Simulation summary

| compound | symmetry | system | method | D(E) averaged from about 0.2 eV below to about 0.2 eV above E_F [states/eV per atom] |
|---|---|---|---|---|
| Ta-Rh-Co compound TaRhCo | P6_3/mmc | ε_biax = +1.5% in the (0001) plane | WC | 0.978 |